the (11-20) KLaSSe surface in #160 (10.8 Å thick) was studied in GGA-PBEsol, where its E_vac − E_VBM equals 4.3 eV.

A Se atom occupying a Cl lattice site (SeCl) in a sheet of lithium hafnium chloride (Li2HfCl6) (1/24 substitution) was studied in GGA-PBEsol, where its E_vac − E_VBM equals 6.5 eV.

the (100) α-vanadium(V) oxide surface (8.8 Å thick) was studied in r²SCAN, where its E_vac − E_VBM equals 7.5 eV.

Within GGA-PBEsol, the (100) surface of yttrium fluoroselenide (YSeF) in #129 (11.5 Å thick) is found to have an E_vac − E_VBM of 5.2 eV.